Calculated properties

Calculations on RuFe3 (space group No. 221) with DFT-r2SCAN (remark: doubtful: it includes the strain energy of another functional's geometry) yield a ΔH_mix from the Fm-3m end members Ru and Fe of 36.81 meV atom⁻¹.